Computed values

Crystal & Case & Method & Remark & Arrhenius E_des for intact molecular desorption at 250 °C [eV] & log10 of the rate coefficient for molecular desorption in s⁻¹ at 150 °C & log10 of the rate coefficient for molecular desorption in s⁻¹ at 250 °C & log10 of the rate coefficient for molecular desorption in s⁻¹ at 350 °C \\
\hline
clean (0001) facet of Ru & trimethylaluminium adsorbed on a full inhibitor layer of bis(dimethylamino)dimethylsilane (bound by SiMe2(NMe2)2 → SiC6H17N2* + ½ H2; 1.9 per nm²), 1.57 nm² of surface per supercell & transition-state theory on optB88-vdW//r²SCAN+rVV10 & not checked against measurements; with estimated vibrations & 1.10 & 5.4 & 7.9 & 9.6 \\